Calculated properties

Crystal, Space group, Functional, Result
AsHS2, Pna21, r²SCAN with spin–orbit coupling, SOC-induced valence-band spin splitting 24 meV; conduction-band spin splitting 41 meV
C₈H₈Cu₂Mo₄N₄O₁₃, P1̄, r²SCAN with spin–orbit coupling, SOC-induced valence-band spin splitting 0.00 meV; coefficient α of the SOC-induced valence-band spin splitting 0.00 eV Å; conduction-band spin splitting 0.00 meV; conduction band spin splitting parameter αc 0.00 eV Å
KNb3O8, Cmcm, r²SCAN with spin–orbit coupling, SOC-induced valence-band spin splitting 0.00 meV; coefficient α of the SOC-induced valence-band spin splitting 0.00 eV Å; conduction-band spin splitting 0.00 meV; conduction band spin splitting parameter αc 0.00 eV Å
RbVOF₄, P2₁/c, r²SCAN with spin–orbit coupling, SOC-induced valence-band spin splitting 0.00 meV; coefficient α of the SOC-induced valence-band spin splitting 0.00 eV Å; conduction-band spin splitting 0.00 meV; conduction band spin splitting parameter αc 0.00 eV Å